Calculated properties

r2SCAN gives a P substitutional on Ge (next to 3 Ge and 1 Si) in GeSi₃ (P2₁/m) (x_P = 12.5%) a lattice parameter a of 6.729 Å, a unit-cell parameter b of 3.854 Å, a cell length c of 12.69 Å, an average bond length at the dopant site (4 nearest neighbors) of 2.383 Å and a relative change in mean atomic volume of -0.647 %.